Calculated properties

## Ti2NO in R-3m, neutral B interstitial, 28-atom cell, from the pure elements
PET-OMAD-S (machine-learned potential) results
defect formation enthalpy ΔH_f: 3.3 eV

## LaCuOSe in P4/nmm, (100) surface, 4.0 Å film
r²SCAN results
VBM depth below vacuum: 4.0 eV